* PtNO2F6 (Cmmm), at 3 GPa: r2SCAN+D3(BJ) lattice parameter b 6.751 Å, c 5.437 Å, mass density 5.095 g/cm^3, average nearest-neighbor distance 1.656 Å, shortest F–neighbor distance in the first coordination shell 1.879 Å, maximum first-shell bond length around fluorine 1.896 Å
* TlAuI2 (C2/m), -1% uniaxial strain along [001]: r²SCAN lattice parameter b 6.189 Å, c 6.312 Å, mass density 6.407 g/cm^3, average nearest-neighbor distance 2.721 Å, shortest I–neighbor distance in the first coordination shell 2.576 Å, maximum first-shell bond length around iodine 2.576 Å